crystal  space group  case  functional  remark  result
(0001) surface of β-Si$_3$N$_4$ bearing 6.0 NH$_2$ and 6.0 NH per square nanometer  -  band of the symmetric N-H stretch of weakly hydrogen-bonded NH2 bonded to Si (one mode per cell) at the reacting site before the step N-H* + SiHCl3 → N-SiHCl2* + HCl, 1.5 nm² cell  r2SCAN+rVV10  such values missed their lab check in r2SCAN+rVV10; rough for a hydrogen-bonded group  band position with Morse anharmonic correction 3340 1/cm
zinc blende gallium phosphide  F$\bar{4}$3m, #216  pair made of substitutional zinc on the gallium site and a phosphorus vacancy defect (Zn$_\text{Ga}$–Vac$_\text{P}$), charge 0, atom: P with 1 Zn at 2.29 Å and 3 Ga at 2.34 to 2.36 Å, 2.3 Å from the defect  PBEsol ΔSCF on r2SCAN geometries  such values missed their lab check, which had only other elements; one k-point can split like atoms by about 0.3 eV  change in phosphorus 2p binding energy from its perfect-crystal value -0.23 eV
Ge-Ge bond-breaking attack of OH⁻(aq) on the GeH$_2$(GeH$_3$)-GeH$_3$ cluster model of germanium  -  1 further explicit water, etchant at 1 mol/L, direct path with no adduct  LC-ωPBE-D3(BJ)/SMD//B3LYP-D4  this method missed its lab check; with so few waters the separated reactants lie too high, so the etchant seems too reactive  G(reactant complex) − G(separated reactants) at 25 °C 27.4 kJ/mol; free energy at 25 °C of the bond-cleaved intermediate with a new group on the centre, relative to the isolated reactants 68.0 kJ/mol; free energy of the hydrogen-transfer transition state TS2 with respect to the isolated reactants at 25 °C 98.6 kJ/mol; Gibbs free energy of the product complex relative to the separated reactants at 25 °C 41.1 kJ/mol
amorphous indium-zinc oxide (5:1 In:Zn)  -  Zn atom (bonded to 4 O at 1.93 to 2.05 Å), defect-free, quenched sample 3  LAK on r2SCAN geometries  such values missed their lab check; a learned potential made the glass  ⁶⁷Zn NMR quadrupolar coupling parameter C_Q 21.6 MHz
amorphous indium-gallium oxide (1:5 In:Ga)  -  O atom (of a hydroxyl; neighbours Ga at 1.88 Å (which has 5 O), Ga at 1.95 Å (4 O); H at 0.993 Å; 0.99 Å from the defect) at an O vacancy with two H 4.0 and 5.8 Å away (charge +2; as one H on metal and a hydroxyl; the missing O was bonded to 3 Ga; the metals nearest to the vacant site are Ga at 2.1 Å, Ga at 2.2 Å, Ga at 2.6 Å, Ga at 2.8 Å and Ga at 3.0 Å)  DFT (r2SCAN)  not checked against measurements; a learned potential made the glass; includes a lasting rearrangement of the glass; without the cell's charged background, about 0.2 eV higher per unit of positive charge; with the core hole its sign may differ  initial-state chemical shift of the O 1s binding energy from its mean in the defect-free film 0.44 eV; O 1s BE shift (initial state only, same atom, defective minus pristine) -0.28 eV
solid Ti2(OiPr)4Cl4  -  molecular crystal, space group P21/c, 2 formula units per primitive cell  r2SCAN-D4//rev-vdW-DF2  the same calculation in rev-vdW-DF2 missed its lab check on differences between like compounds; melting and decomposition are ignored; this method overstates metal-organics' vapor pressures, on average over tenfold; a very soft mode may overstate the entropy and pressure  common logarithm of the equilibrium vapor pressure in Pa at -25 °C -0.9
hexagonal La2O3  P-3m1  Sb on La's site, charge +1, spin 1/2, about C3v symmetry, nucleus: Sb with 4 O at 1.99 Å, part of the defect and with the most spin  r2SCAN on HSE06 geometries  this charge is never the stable one; the isotropic part lacks core polarization; in a test radical the isotropic part was over 25% off the all-electron value  isotropic part of the ¹²¹Sb hyperfine tensor 7740 MHz; b(¹²¹Sb) (hyperfine convention A∥ = a + 2b) 182 MHz
the reaction Ir(C2H4)2(acac)* → Ir(C2H4)2* + acac* on Ir(111) precovered with 2.5 acac per nm²  -  1.61 nm² cell, acac: acetylacetonate  r2SCAN+rVV10//rev-vdW-DF2  the same calculation in rev-vdW-DF2 missed its lab check on clean surfaces' barriers; the barrier may be far too high, as the path may not begin at the reactant's lowest pose  E$_{TS}$ − E$_{IS}$, with the adsorbed reactant as initial state 1.12 eV; TS energy vs. gas-phase reactant 0.03 eV
elementary step Mo(C$_6$H$_6$)$_2$* → Mo(C$_6$H$_6$)* + C$_6$H$_6$* on the Si-terminated tetragonal MoSi$_2$(112) slab bearing 4.8 H per nm²  -  1.65 nm² cell  RPBE//rev-vdW-DF2  the path may rise further; only an estimate, as no saddle converged  E$_{TS}$ − E$_{IS}$, with the adsorbed reactant as initial state 2.26 eV; TS energy vs. gas-phase reactant 2.17 eV
MoP  P-6m2  K migration by the vacancy mechanism, on Mo's site, paired with a vacancy of Mo, rich limits set by the pure elements or spontaneous vacancies, ignoring other compounds  optB86b-vdW on r2SCAN geometries  the same calculation in r2SCAN missed its lab check; a structure wasn't relaxed in its final electronic state; an upper bound; diffusion in real samples may be far faster  E$_a$ for diffusion, equilibrium c$_v$, Mo-rich 5.73 eV; E$_a$ for diffusion, equilibrium c$_v$, P-rich 4.36 eV
product complex of the gas-phase ligand exchange Co(tmeda)Cl2 + AlI3 → Co(tmeda)ClI + AlClI2  -  quartet; tmeda: tetramethylethylenediamine  PW6B95-D3(BJ)//ωB97X-D3(BJ)  not checked against measurements  relative enthalpy at 298 K (vs. separated reactants) -160.9 kJ/mol
amorphous InGaZnO_x (In/Ga/Zn molar ratio 1/1/2)  -  O atom (bonded to 2 In and 2 Zn; 2.75 Å from the defect) at an O vacancy (charge +2; the missing O was bonded to 4 In; nearest metals In at 2.3 Å, In at 2.4 Å, In at 2.4 Å, Zn at 2.8 Å and In at 3.3 Å)  DFT (r2SCAN)  such values missed their lab check; a learned potential made the glass; includes a lasting rearrangement of the glass  ¹⁷O NMR quadrupolar coupling parameter C_Q 2.78 MHz; electric-field-gradient (EFG) asymmetry η 0.69
ordered ZnSe$_{0.25}$S$_{0.75}$  P$\bar{4}$3m, #215  substitutional tungsten on the zinc site (W$_\text{Zn}$), an ordered alloy, with the pure elements as reservoirs  rev-vdW-DF2 with HSE06 band edges  not checked against measurements  formation energy (E$_F$ = E$_g$/2) 4.20 eV; energetically most favorable charge state, Fermi level halfway between VBM and CBM 2 e
Mo(PhMe)2 adsorbed on Mo(110) precovered with 9.1 CO per nm²  -  1.75 nm² cell  rev-vdW-DF2  -  nearest-neighbour H_ads–Mo_surf distance 2.10 Å; nearest-neighbour C_ads–Mo_surf distance 2.26 Å; adsorbate C–H bond length 1.15 Å; largest Mo-C bond length inside the adsorbate 2.34 Å; longest C-C bond length in the adsorbate 1.50 Å
ordered Ga$_{0.75}$Al$_{0.25}$P  P$\bar{4}$3m, #215  nickel at an interstitial site (Ni$_\text{i}$), an ordered alloy  hybrid DFT (HSE06)  a lower state may be missing; less sure for a partly filled d or f shell; this method missed its lab check  ε(+/0) − E$_v$ 1.00 eV; donor ionization energy (+/0) 1.29 eV
the gas-phase reaction MoH2Cp2 + SiF(OH)(OSiH3)2 → MoH(OSiF(OSiH3)2)Cp2 + H2  -  second reactant: a molecular model of a silanol beside a fluoride; surface modeled: silica  transition-state theory with Eckart tunneling on ωB97M-V//ωB97X-D3(BJ)  not checked against measurements  log10(k$_∞$/cm³ molecule⁻¹ s⁻¹) at 100 °C -36.4; log10(k$_∞$/cm³ molecule⁻¹ s⁻¹) at 200 °C -32.1; log10(k$_∞$/cm³ molecule⁻¹ s⁻¹) at 300 °C -29.3; log10(k$_∞$/cm³ molecule⁻¹ s⁻¹) at 400 °C -27.3